Simulation summary

- AgMn2S4 in P2/m: DFT (r2SCAN) ω$_{p}$ 2.61 eV, Fermi velocity v$_{F}$ (rms) 4.13 ×10⁵ m/s, ρ$_{0λ}$ product 33.4 ×10⁻¹⁶ Ω m², lowest Drude plasma frequency 2.31 eV, highest plasma frequency ω$_{p}$ in any direction 2.79 eV, ρ$_{0λ}$ along the best axis 29.3 ×10⁻¹⁶ Ω m²
- Y$_{6}$SnP$_{3}$S$_{2}$ in C2/m: DFT (r2SCAN) ω$_{p}$ 3.15 eV, Fermi velocity v$_{F}$ (rms) 5.85 ×10⁵ m/s, ρ$_{0λ}$ product 31.5 ×10⁻¹⁶ Ω m², lowest Drude plasma frequency 2.72 eV, highest plasma frequency ω$_{p}$ in any direction 3.57 eV, ρ$_{0λ}$ along the best axis 24.0 ×10⁻¹⁶ Ω m²
- PtAuZn in P2/m: DFT (r2SCAN) ω$_{p}$ 6.55 eV, Fermi velocity v$_{F}$ (rms) 10.6 ×10⁵ m/s, ρ$_{0λ}$ product 12.6 ×10⁻¹⁶ Ω m², lowest Drude plasma frequency 5.60 eV, highest plasma frequency ω$_{p}$ in any direction 7.42 eV, ρ$_{0λ}$ along the best axis 10.3 ×10⁻¹⁶ Ω m²
- MnAm$_{2}$SbO$_{7}$ in Imma: r2SCAN+U ω$_{p}$ 0.98 eV, Fermi velocity v$_{F}$ (rms) 1.04 ×10⁵ m/s, ρ$_{0λ}$ product 63.4 ×10⁻¹⁶ Ω m², lowest Drude plasma frequency 0.60 eV, highest plasma frequency ω$_{p}$ in any direction 1.36 eV, ρ$_{0λ}$ along the best axis 44.2 ×10⁻¹⁶ Ω m²
- La$_{3}$MgCo$_{8}$ in R3m: DFT (r2SCAN) ω$_{p}$ 1.68 eV, Fermi velocity v$_{F}$ (rms) 1.68 ×10⁵ m/s, ρ$_{0λ}$ product 33.9 ×10⁻¹⁶ Ω m², lowest Drude plasma frequency 1.21 eV, highest plasma frequency ω$_{p}$ in any direction 1.87 eV, ρ$_{0λ}$ along the best axis 28.4 ×10⁻¹⁶ Ω m²
- Ba$_{3}$In$_{4}$Ge$_{4}$ in Immm: DFT (r2SCAN) ω$_{p}$ 3.40 eV, Fermi velocity v$_{F}$ (rms) 6.94 ×10⁵ m/s, ρ$_{0λ}$ product 31.3 ×10⁻¹⁶ Ω m², lowest Drude plasma frequency 2.95 eV, highest plasma frequency ω$_{p}$ in any direction 3.69 eV, ρ$_{0λ}$ along the best axis 26.2 ×10⁻¹⁶ Ω m²
- Sr$_{2}$Au$_{3}$Zn$_{5}$ in P$\bar{4}$m2: DFT (r2SCAN) ω$_{p}$ 5.04 eV, Fermi velocity v$_{F}$ (rms) 7.11 ×10⁵ m/s, ρ$_{0λ}$ product 15.0 ×10⁻¹⁶ Ω m², lowest Drude plasma frequency 3.46 eV, highest plasma frequency ω$_{p}$ in any direction 5.66 eV, ρ$_{0λ}$ along the best axis 11.8 ×10⁻¹⁶ Ω m²
- LaGe$_{5}$ in Immm: DFT (r2SCAN) ω$_{p}$ 6.13 eV, Fermi velocity v$_{F}$ (rms) 8.44 ×10⁵ m/s, ρ$_{0λ}$ product 12.0 ×10⁻¹⁶ Ω m², lowest Drude plasma frequency 4.59 eV, highest plasma frequency ω$_{p}$ in any direction 6.78 eV, ρ$_{0λ}$ along the best axis 10.2 ×10⁻¹⁶ Ω m²